compound	case	functional	remark	result
a-InGaZnO (In:Ga:Zn = 2:3:1)	In atom (bonded to 6 O; 3.18 Å from the defect) at an O vacancy holding one H (charge -1; as H on metal; the missing O was bonded to 1 In and 2 Ga; nearest metals Ga at 1.8 Å, Ga at 1.8 Å, In at 2.1 Å, Ga at 3.6 Å and Ga at 3.6 Å)	HSE06 on r²SCAN geometries	such values missed their lab check, which had only other elements; a learned potential made the glass; it may ionize in a larger cell; metals trap two of the electrons, and in HSE06 such forms are almost never as stable as charge +1; the sign means little, as η is near 1	C_Q (e²qQ/h) of ¹¹⁵In 219 MHz
isolated Rh adatom on one pseudomorphic Rh layer grown on Ir(111)	-	DFT-PBEsol	not checked against measurements; functionals disagree on its spin; the added element's arrangement is assumed	ΔE_hop, easy direction 0.163 eV
amorphous InGaZnO4 surface bearing 6.9 OH groups per nm²	reaction O-H* + HfCl4 → O-HfCl3* + HCl at a full inhibitor layer of (dimethylamino)trimethylsilane (bound by SiMe3(NMe2) + H* → SiC3H9* + C2H7N; 3.4 per nm²), less one molecule per cell,, at a gas pressure of 10 Pa, in a 1.16 nm² simulation cell	transition-state theory on HSE06-D3(BJ)//r²SCAN+rVV10	not checked against measurements; from a constrained structure, not a true saddle; one patch of a glass that a learned potential made; the rate leaves out the wait in a deeper state, so may be far too fast; the slab has a lower form; the top may be a constrained point on the way into the layer; with estimated vibrations	log10(k/s⁻¹) from the adsorbed state at 250 °C 9.4
Al_Ru antisite 4.3 Å below the Al-terminated RuAl(100) surface	-	rev-vdW-DF2	-	Δz of Al from the topmost clean-surface atoms (positive outward) -4.28 Å; off-site relaxation distance of aluminum 0.02 Å; d(Al–nearest Al) 2.71 Å; minimum Al–Ru interatomic distance 2.85 Å; partial charge on Al from Bader analysis 0.68 e; maximum host-atom displacement Δr_max 0.17 Å